DFT results

copper zinc arsenide CuZnAs in F-43m, (001) in-plane biaxial strain of -1% by PBE → volume 17.4 Å³ per atom
Hf4CN2 in Cmme by PBE → density of states within about 0.4 eV of the Fermi level 0.463 states/eV per atom
Ta2O5 in I4/mmm, at 7.5 GPa by PBEsol → computed band gap 1.74 eV; vs measured: Ta2O5 (phase not stated) at ambient pressure: band gap 3.9 eV
CuGaW2O8 in P2, +3% biaxial strain in the (001) plane by r²SCAN → computed smallest direct gap 0.721 eV
SnSi3 in Cmcm by PBEsol → bulk modulus 76 GPa
Pb2ScNbO6 in P4/mmm by SevenNet-0+D3(BJ) (machine-learned potential) (remark: without LO-TO splitting) → highest zone-center phonon 735 cm⁻¹
cobalt palladium silicide Co3PdSi4 in R3, 4 GPa by PBE → density of states within about 0.2 eV of the Fermi level 0.417 states/eV per atom
calcium strontium tin oxide CaSrSn2O6 in P4/mmm, 12 GPa by LDA (remark: doubtful) → lattice constant c 7.846 Å
MgZnSn2O6 in R3, +3% biaxial strain in the (11-20) plane by HSE06@PBE → computed band gap 3.30 eV
Ta5C2N3 in R-3m by PET-OMat-S (machine-learned potential) → bulk modulus 299 GPa
magnesium yttrium sulfide MgY2S4 in P-6m2 by LDA → volume 26.6 Å³ per atom
rubidium sodium bismuth oxide RbNaBi2O4 in C2 by SevenNet-0+D3(BJ) (machine-learned potential) (remark: doubtful: it relaxed to a cell whose proportions differ from the given one's by over 8%) → bulk modulus 28 GPa
Co3Zn3As2 in Pmm2 by MACE-MPA-0 (machine-learned potential) → formation energy 0.05 eV per atom
AuCuO in Cmme by LDA → density 10.68 g/cm³, mean distance to the nearest neighbour 1.882 Å, lattice constant a 6.019 Å, lattice constant b 6.846 Å, lattice constant c 4.173 Å, mean distance from the Au site to its 2 nearest neighbours 2.023 Å
Hf2TiS5Se, ultrathin sheet, lattice parameters set to Hf2ZrS5Se values by SCAN → electron affinity 5.61 eV
V6CN5 in P2/m by SCAN → density of states within about 0.4 eV of the Fermi level 0.764 states/eV per atom